BN, ultrathin sheet; DFT (LDA) (remark: without LO-TO splitting); ω_max(Γ): 1390 cm-1
tetragonal BaPd2As2 in P4/mmm, No. 123; DFT-r2SCAN (remark: without LO-TO splitting); ω_max(Γ): 217 cm-1